compound & space group & method & result \\
\hline
Ca2Ti2SnSiO10 & C2 & HSE06 & mean Si–neighbor distance (4 nearest neighbors) 1.644 Å; mean Sn–neighbor distance (4 nearest neighbors) 1.916 Å \\
Ca2Mg2Si3Ge3 & Pm & r2SCAN & mean Si–neighbor distance (4 nearest neighbors) 2.503 Å; mean Ge–neighbor distance (4 nearest neighbors) 2.550 Å \\
ordered Y$_2$Si$_{1.5}$Ge$_{0.5}$O$_7$ & #6 & r2SCAN & mean Si–neighbor distance (4 nearest neighbors) 1.629 Å; mean Ge–neighbor distance (4 nearest neighbors) 1.746 Å \\
Sn4Si3GeSe12 & P1 & r2SCAN+rVV10 & mean Si–neighbor distance (4 nearest neighbors) 2.288 Å \\
moganite (O$_2$Si) & - & r2SCAN & mean Si–neighbor distance (4 nearest neighbors) 1.614 Å \\
ordered LaCo$_2$Si$_{1.5}$Ge$_{0.5}$ & #38 & r2SCAN & mean Si–neighbor distance (4 nearest neighbors) 2.267 Å \\
GeO$_7$SiY$_2$ & #11 & r2SCAN & mean Si–neighbor distance (4 nearest neighbors) 1.630 Å; mean Ge–neighbor distance (4 nearest neighbors) 1.751 Å \\
Ba$_2$S$_2$Se$_2$Si & #11 & r2SCAN & mean Si–neighbor distance (4 nearest neighbors) 2.199 Å \\
O$_6$Si$_2$Sn & #5 & r2SCAN & mean Si–neighbor distance (4 nearest neighbors) 1.622 Å; mean Sn–neighbor distance (4 nearest neighbors) 1.931 Å \\